Calculated properties

The etch step (*CH2)Si(CH3)3 + H2O(g) → *CH3 + Si(CH3)3(OH)(g) (H2O breaking the last Si-C back bond) on (101)-oriented α-cristobalite SiO2 with 4.9 single surface silanol groups per square nanometer (1.63 nm² cell) was studied in HSE06-D3(BJ)//r²SCAN+rVV10, where its vacuum-aligned lowest unoccupied level of the product slab, free of gaseous products equals -1.27 eV.